Calculated properties

With r2SCAN+rVV10 on rescaled r2SCAN geometries, we obtain for an interstitial C atom (C_{i}) in WN (tungsten mononitride) (Pm-3m, no. 221) (P_CH4 = P_H2 = 1 bar, solid solution only, compounds not considered) (remark: not checked against measurements) a log10 of the solubility in C atoms per host atom (100 °C) of -8.9 and a log10 of the solubility in C atoms per host atom (400 °C) of -3.0.